DFT results

formula & space group & case & theory & remark & result \\
\hline
rhombohedral SnB$_{2}$TiO$_{6}$ & #148 & biaxially strained by +1.6% in the (11-20) plane & PBEsol & - & calculated bandgap energy 2.00 eV \\
tetragonal CO$_{2}$ & #136 & pressure: 2 GPa & PBEsol+D3 & - & wavenumber of the lowest-lying optical phonon at the Brillouin zone centre (negative if imaginary) 125.8 cm^-1 \\
cubic BaSrTi$_{2}$O$_{6}$ & #225 & - & rigid-ion Morse (force field) & - & volume 12.5 Å³ per atom \\
ScInN2 & C2/m & - & r2SCAN & - & conduction-band effective mass 0.48 m_0 \\
orthorhombic ScMg$_{2}$ & #63 & - & r2SCAN & - & electronic density of states near the Fermi level (within about 0.2 eV) 0.682 states/eV per atom \\
tetragonal ZrWMo$_{2}$Si$_{8}$ & #123 & - & PBEsol & - & C$_{33}$ 416.1 GPa; C$_{44}$ 190.0 GPa; ν$_{VRH}$ 0.179; polycrystalline longitudinal sound velocity 7.711 km/s; polycrystalline shear wave velocity 4.820 km/s; elastic Debye temperature θ$_{D}$ 656.5 K \\
Mg4LaGa3 & P4/mmm & - & PBEsol & - & wavenumber of the lowest-lying optical phonon at the Brillouin zone centre (negative if imaginary) 75.42 cm^-1; phonon-limited in-plane resistivity ρ$_{ab}$ at 300 K 13.04 μΩ cm; phonon contribution to the c-axis resistivity at 300 K 26.74 μΩ cm; λ$_{ep}$ 0.260; electron mean free path at 300 K 12.92 nm \\
tetragonal LuGa$_{4}$N$_{5}$ & #87 & - & r2SCAN & - & E$_{f}$ -0.50 eV per atom \\
hexagonal WC & - & - & PET-MAD-S 1.6 (machine-learned potential) & without LO-TO splitting & ω$_{max}$(Γ) 594 cm^-1 \\
tetragonal Ca$_{2}$HgNSb & #123 & - & vdW-DF3-opt2 & - & electronic density of states near the Fermi level (within about 0.2 eV) 0.296 states/eV per atom \\
tetragonal Rh$_{2}$Ni$_{4}$AlGe$_{5}$ & #139 & - & HSE06 & - & electronic density of states near the Fermi level (within about 0.4 eV) 0.379 states/eV per atom \\
Li2CS3 & P21/m & - & HSE06+D3(BJ) & - & calculated minimum direct energy gap 2.471 eV; m$_{h}$* (harmonic average over directions) 1.265 m_0 \\
tetragonal Ni$_{5}$Cu & #123 & - & BLYP & - & magnetic moment per atom 0.47 μB per atom \\
orthorhombic Al$_{4}$CO$_{4}$ & #36 & biaxially strained by -0.5% in the (001) plane & r2SCAN & without LO-TO splitting & ω$_{max}$(Γ) 926 cm^-1 \\
YPd2Al3 & P6/mmm & +3% biaxial strain in the (10-10) plane & r2SCAN & - & electronic density of states near the Fermi level (within about 0.2 eV) 0.389 states/eV per atom; ΔE vs. the undeformed cell 23.68 meV atom⁻¹; average in-plane stress (tensile positive) 6.883 GPa \\
rhombohedral BeZn$_{3}$Se$_{3}$Te & #160 & - & PBEsol & - & E$_{f}$ -0.56 eV per atom \\